Simulation summary

Formula, Space group, Method, DOS within ~0.2 eV of E_F [states/eV per atom], Mean Fermi velocity ⟨v_F⟩ [10⁵ m/s], Largest on-site spin moment [μB]
RhCoZnSn, F-43m, LDA, 0.720, 3.072, 0.001